Task: estimate the r²SCAN+rVV10 result for La(0001) (P63/mmc) on top of Cr(111) (Im-3m).
Answer: work of interfacial separation 3.05 J/m^2, shortest interfacial contact distance 2.69 angstrom and contact potential difference Φ(film) − Φ(substrate) -0.35 eV